First-principles data

According to transition-state theory on rev-vdW-DF2//r2SCAN+rVV10, the reaction Hf(MeCp)2Me(OMe) → Hf(MeCp)2(OMe)* + Me* (Hf(MeCp)2Me(OMe) = methoxo(methyl)bis(methylcyclopentadienyl)hafnium) at a full inhibitor layer of butanethiol (bound by BuSH → C4H9S* + ½ H2; 5.7 per nm²) on bare Ru(0001) surface (10 Pa gas pressure, 1.57 nm² cell) (remark: not checked against measurements; a surface atom is drawn up, over an unknown barrier; from a constrained structure, not a true saddle; the inhibitors move aside, over an unknown barrier; with estimated vibrations) has an Arrhenius activation energy for reaction from the adsorbed state (250 °C) of 6.70 eV, a log10 of the rate constant from the adsorbed state in s⁻¹ at 250 °C of -54.2 and a log10 of the reactive sticking probability at 250 °C of -68.9. According to transition-state theory on ωB97M-V//r2SCAN+rVV10, the reaction Mo(CO)6 → Mo(CO)5* + CO at a full inhibitor layer of bis(dimethylamino)dimethylsilane (bound by SiMe2(NMe2)2 + H* → SiC4H12N* + C2H7N; 1.8 per nm²) on a-Al₂O₃ with a surface OH coverage of 7.2 per nm² (10 Pa gas pressure, 1.11 nm² cell) (remark: not checked against measurements; one patch of a glass that a learned potential made; the slab has a lower form; with estimated vibrations) has an Arrhenius activation energy for reaction from the adsorbed state (250 °C) of 1.46 eV, a log10 of the rate constant from the adsorbed state in s⁻¹ at 250 °C of -2.5, a decadic logarithm of the reverse reaction rate constant, k in s⁻¹, at 250 °C of 5.6 and a log10 of the reactive sticking probability at 250 °C of -14.4. At the transition-state theory on rev-vdW-DF2//r2SCAN+rVV10 level, the reaction HexSH → C6H13S* + H* (by S-H scission, on the surface's metal atoms; HexSH = hexanethiol) on bare (100) face of TiN (10 Pa gas pressure, 1.16 nm² cell) (remark: this method missed its lab check on sticking probabilities; a structure isn't fully relaxed; crowded by its periodic images; with estimated vibrations) shows an Arrhenius activation energy for reaction from the adsorbed state (250 °C) of 0.52 eV, a log10 of the rate constant from the adsorbed state in s⁻¹ at 250 °C of 7.7, a decadic logarithm of the reverse reaction rate constant, k in s⁻¹, at 250 °C of 5.7 and a log10 of the reactive sticking probability at 250 °C of -0.9. According to transition-state theory on HSE06-D3(BJ)//r2SCAN+rVV10, the reaction Mo(NMe2)3* + H2 → MoH(NMe2)2* + HNMe2 on a-SiO₂ (4.1 OH/nm²) after the reaction O-H* + Mo(NMe2)4 → O-Mo(NMe2)3* + HNMe2 (10 Pa gas pressure, 1.45 nm² cell) (remark: not checked against measurements; a structure isn't fully relaxed; one patch of a glass that a learned potential made; the adsorbed molecule has a nearly broken bond; the slab has a lower form) has an Arrhenius activation energy for reaction from the adsorbed state (250 °C) of 0.79 eV and a log10 of the rate constant from the adsorbed state in s⁻¹ at 250 °C of 6.2. According to transition-state theory on optB88-vdW//r2SCAN+rVV10, the reaction [C2H3O2]* + HfCl4 → Cl* + [C2H3O2]HfCl3* at a full inhibitor layer of acetic acid (bound by AcOH → C2H3O2* + ½ H2; 7.4 per nm²), less one molecule per cell, on bare W(110) surface (10 Pa gas pressure, 1.48 nm² cell) (remark: not checked against measurements; with estimated vibrations) has an Arrhenius activation energy for reaction from the adsorbed state (250 °C) of 1.23 eV, a log10 of the rate constant from the adsorbed state in s⁻¹ at 250 °C of -0.5, a decadic logarithm of the reverse reaction rate constant, k in s⁻¹, at 250 °C of 10.3 and a log10 of the site-normalized forward reaction rate in s⁻¹ at 250 °C, treating the reaction as irreversible of -9.4. According to transition-state theory on r2SCAN+rVV10, the reaction O-H* + MoCl5 → O-MoCl4* + HCl at a full inhibitor layer of aniline (bound by aniline + OH* → C6H6N* + H2O; 4.2 per nm²), less one molecule per cell, on Cu2O(100) with 5.6 bridging OH per nm² (a model of copper's native oxide) (1.43 nm² cell, gas at 10 Pa) (remark: not checked against measurements; an unconfirmed saddle; the adsorbed precursor is ionized, so this holds only at about one per cell; with estimated vibrations) has an Arrhenius activation energy for reaction from the adsorbed state (400 °C) of 1.03 eV, a log10 of the frequency factor for reaction of the adsorbed molecule in s⁻¹ at 400 °C of 11.7 and a log10 of the rate constant from the adsorbed state in s⁻¹ at 400 °C of 3.9. At the transition-state theory on HSE06-D3(BJ)//r2SCAN+rVV10 level, the reaction [C5H7O2]* + Hf(NEtMe)4 → NEtMe* + [C5H7O2]Hf(NEtMe)3 (Hf(NEtMe)4 = tetrakis(ethylmethylamido)hafnium) at a full inhibitor layer of acetylacetone (enol) (bound by Hacac + NH2* → C5H7O2* + NH3; 3.4 per nm²) on amorphous Si3N4 with 4.3 NH2 and 4.3 NH per nm² (1.16 nm² cell, gas at 10 Pa) (remark: not checked against measurements; from a constrained structure, not a true saddle; its edge-sharing tetrahedra may be unusually reactive; one patch of a glass that a learned potential made; other bonds change too; the slab has a lower form; with estimated vibrations) shows an Arrhenius activation energy for reaction from the adsorbed state (250 °C) of 6.30 eV, a log10 of the rate constant from the adsorbed state in s⁻¹ at 250 °C of -47.6 and a log10 of the reactive sticking probability at 250 °C of -62.3. At the transition-state theory on r2SCAN+rVV10 level, the reaction HfCl4 → HfCl3* + Cl* on amorphous InGaZnO4 with 6.9 OH per nm² (1.16 nm² cell, gas at 10 Pa) (remark: this method missed its lab check on sticking probabilities; a lower path may exist; an unconfirmed saddle; includes a rearrangement of the surface; one patch of a glass that a learned potential made; other bonds change too; the adsorbed molecule has a nearly broken bond; the slab has a lower form; with estimated vibrations) shows an Arrhenius activation energy for reaction from the adsorbed state (250 °C) of 1.44 eV, a log10 of the frequency factor for reaction of the adsorbed molecule in s⁻¹ at 250 °C of 12.8, a log10 of the rate constant from the adsorbed state in s⁻¹ at 250 °C of -1.1 and a log10 of the site-normalized forward reaction rate in s⁻¹ at 250 °C, treating the reaction as irreversible of -1.1.